Within transition-state theory on rev-vdW-DF2//r²SCAN+rVV10, (ethylcyclopentadienyl)(pyrrolyl)ruthenium adsorbed on OH-covered Cu2O(100) (5.6 bridging OH per nm²), a model for native Cu oxide (1.43 nm² cell, gas at 10 Pa) (remark: not checked against measurements) is found to have a log10 θ_eq of the intact molecule at 250 °C, neglecting reactions of -5.5.
Within rev-vdW-DF2//r²SCAN+rVV10, the reaction [C4H9S]* + TiCl4 → Cl* + [C4H9S]TiCl3 at a full inhibitor layer of butanethiol (bound by BuSH + OH* → C4H9S* + H2O; 2.7 per nm²), less one molecule per cell, on amorphous TiO2 with 4.1 OH/nm² (1.46 nm² cell) (remark: not checked against measurements; in the adsorbed product the ligand only bridges to the surface; one patch of a glass that a learned potential made) is found to have an adsorbed-product state energy with respect to the isolated reactants of -0.96 eV.
The In-Al pair (In_Si–Al_Si) in c-Si (in its lowest form at each charge) was studied in hybrid DFT (HSE06) (remark: the pair may not be bound), where its relaxation volume ΔV_rel of the -2 charge state, Fermi energy at the valence band edge equals 16.5 Å^3, its charge-state -2 relaxation volume, Fermi level pinned to the conduction band edge equals 22.2 Å^3, its change in formation energy per unit tensile biaxial strain in the (001) plane for charge state -2 with the Fermi level at the valence band maximum equals -127 meV/%, its strain derivative of the defect formation energy for uniaxial stress along [110] (tensile strain positive), charge state -2, E_F at the VBM, minimum over defect orientations equals -62 meV/% and its maximum strain derivative of the defect formation energy over orientations, uniaxial tension along [110], charge state -2, Fermi level at the VBM equals -57 meV/%.
Within rev-vdW-DF2, a rhombohedral-stacked MoSe2 bilayer in the AbA BcB configuration (at +1% biaxial strain, sites lettered from the bottom, anions in capitals) (remark: not checked against measurements) is found to have an electrostatic potential step Δφ across the slab (vacuum above minus below) of -58.6 mV, a rigid-layer shear (C) mode frequency of 18.2 cm⁻¹, an interlayer breathing mode of rigid layers of 30.0 cm⁻¹, a VB1–VB2 splitting at K of 64 meV and an atom-averaged electrostatic potential of the upper layer minus that of the lower layer of -56.1 mV.